Calculated properties

Formula; Case; Theory; Remark; Result
aqueous-phase reaction of HF2⁻ with Si(OSiH3)(OH)2-Cl (a cluster representing SiO2 with residual chlorine) that breaks the Si–Cl bond; associative attack at 1 molar etchant, with 3 more water molecules included explicitly; r2SCAN-D4/SMD//B3LYP-D4; this method missed its lab check; "Gibbs energy of the reactant complex relative to the separated reactants (25 °C) -4.8 kJ/mol; Gibbs energy of the first transition state relative to the separated reactants (Si-F forms, 25 °C) 24.0 kJ/mol; Gibbs energy of the intermediate relative to the separated reactants (adduct, 25 °C) -6.3 kJ/mol; Gibbs energy of the second transition state relative to the separated reactants (Si-Cl breaks, 25 °C) -1.0 kJ/mol; Gibbs energy of the product complex relative to the separated reactants (25 °C) -68.0 kJ/mol"
Zr–O bond cleavage in Zr(OH)3-OZr(OH)3 (ZrO2 cluster model) by HF2⁻ and NH4⁺ in aqueous solution; microsolvated by 3 additional H2O, c(preassociated etchant) = 1 mol/L, entering ligand first adds to the metal center; PBE0-D3(BJ)/SMD//B3LYP-D4; "this method missed its lab check; includes the metal's uptake of water; the metal may hold too few waters; forms with a further bridge, which can be much lower, were left out"; "Gibbs energy of the reactant complex relative to the separated reactants (25 °C) -39.3 kJ/mol; Gibbs energy of the first transition state relative to the separated reactants (Zr-F forms, 25 °C) -21.3 kJ/mol; Gibbs energy of the first intermediate relative to the separated reactants (with the bond whole and a new group other than water on the metal, 25 °C) -82.0 kJ/mol; Gibbs energy of the second transition state relative to the separated reactants (2 H transfers, 25 °C) -43.1 kJ/mol; Gibbs energy of the second intermediate relative to the separated reactants (with the bond whole and a new group other than water on the metal, 25 °C) -68.8 kJ/mol; Gibbs energy of the third intermediate relative to the separated reactants (with the bond whole and a new group other than water on the metal, 25 °C) -122.1 kJ/mol"
Si–Si oxidation reaction between the HO2⁻ anion and the SiH2(OH)–SiH3 molecular cluster model of silicon in water; explicit solvation by 3 extra waters, 1 molar etchant, oxidation in more than one elementary step; LC-ωPBE-D3(BJ)/SMD//B3LYP-D4; this method missed its lab check; "Gibbs energy of the reactant complex relative to the separated reactants (25 °C) -10.0 kJ/mol; Gibbs energy of the first transition state relative to the separated reactants (Si-O forms, 25 °C) 21.8 kJ/mol; Gibbs energy of the intermediate relative to the separated reactants (adduct, 25 °C) 0.3 kJ/mol; Gibbs energy of the second transition state relative to the separated reactants (Si-O forms, Si-Si breaks, O-O breaks and H transfer, 25 °C) 41.8 kJ/mol; Gibbs energy of the product complex relative to the separated reactants (25 °C) -530.3 kJ/mol"
reaction of HF with Ga(OH)F(H2O)–OGa(OH)2(H2O) (model compound for Ga2O3) that cleaves the Ga–O linkage in aqueous solution; pathway with the entering group first bound to the metal, at 1 M etchant with 3 more explicit waters; r2SCAN-D4/SMD//B3LYP-D4; "this method missed its lab check; includes the metal's uptake of water; the metal may hold too few waters; forms with a further bridge, which can be much lower, were left out"; "Gibbs energy of the reactant complex relative to the separated reactants (25 °C) -12.3 kJ/mol; Gibbs energy of the first transition state relative to the separated reactants (Ga-F forms and 2 H transfers, 25 °C) 1.9 kJ/mol; Gibbs energy of the intermediate relative to the separated reactants (with the bond whole and a new group other than water on the metal, 25 °C) -49.3 kJ/mol; Gibbs energy of the second transition state relative to the separated reactants (Ga-O breaks, 25 °C) -13.6 kJ/mol; Gibbs energy of the product complex relative to the separated reactants (25 °C) -25.8 kJ/mol"